DFT results

DFT-PBEsol run on Ga2InSb2 (space group P-3m1) finished: theoretical band gap = 0.00 eV
r2SCAN+rVV10 run on LaFBrI (space group R3m, No. 160) (remark: doubtful: it includes the strain energy of another functional's geometry) finished: energy of formation = -3.08 eV/atom